r2SCANh run on Al1 Ba1 P3 Th1 (Pnma) finished: calculated Eg^dir = 0.97 eV, mass density = 5.47 g/cm^3, decomposition energy ΔEd (compound minus competing phases) = 19 meV/atom
r2SCAN+rVV10 run on half-Heusler ZrIrSb finished: magnetization M = 0.00 μB/atom
r2SCAN+rVV10 run on Al2SnS4 (Cccm) finished: magnetization M = 0.00 μB/atom
r²SCAN run on Ca1 Ir1 (Pm-3m) finished: heat of formation = -0.07 eV/atom
r2SCAN+U run on Ca4 Fe14 O25 (R32) finished: G-modulus = 67 GPa, E = 177 GPa
the study of adsorption in HSE06 (starting from r2SCAN's structures) run on Ga1 Nb7 O12(100) surface (P-1) finished: adsorption energy E_ads of CO calculated with the HSE06 hybrid functional = -0.53 eV, adsorption energy E_ads of H2O calculated with the HSE06 hybrid functional = -0.89 eV, HSE06 adsorption energy difference (CO minus H2O) = 0.37 eV
r²SCAN run on HfNiSi (Pnma), (101) surface, no spin finished: surface energy σ = 2.32 J/m²
r²SCAN run on Ca1 Na1 P1 (P-62m) finished: mass density = 2.30 g/cm^3, decomposition energy ΔEd (compound minus competing phases) = 27 meV/atom, cohesive energy = 3.15 eV/atom